DFT results

We ran DFT-r2SCAN on K$_{2}$PdS$_{2}$ (100) [#71] (d$_{slab}$ = 10.8 Å) and found that its calculated energy band gap is 0.38 eV.